Compound	Space group	Case	Method	Remark	Result
In₃AlP₄	I-42m, #121	-	DFT-PBEsol	without LO-TO splitting	ω_max(Γ) 414 cm^-1
KTlI₂	R3m, #160	uniaxially strained by +3% along [11-20]	DFT-PBEsol	without LO-TO splitting	ω_max(Γ) 107 cm^-1
Ag₃Al₂GaO₆	C2/m, #12	-	ωB97X	doubtful: it includes the strain energy of another functional's geometry	alloy formation enthalpy from the R-3m parent compounds AgAlO₂ and AgGaO₂ 4.348 meV atom⁻¹
Ti₂VPd	P4₂/mmc, #131	-	DFT-r2SCAN	-	D_calc 6.944 g/cm^3; average nearest-neighbor distance 2.520 Å; cell parameter a 4.972 Å; length of lattice vector c 4.898 Å; avg. NN distance at the Pd site (12 neighbors) 2.765 Å